Simulation summary

substitutional Si on Sc sites at the Σ5 (210)[001] STGB in L1₂ Al₃Sc, 0.89 solute atoms/nm² / PBEsol (remark: not checked against measurements) / energy of segregation from the same kind of site in bulk Al₃Sc to the most stable site (negative if bound): -1.07 eV